## 3C-SiC (space group F-43m), vanadium replacing Si, total magnetic moment 1 μB for q = 0 and 2 μB for q = -1
HSE06 results
remark: such values missed their lab check
emission width at 0 K (hole capture at charge -1): 0.42 eV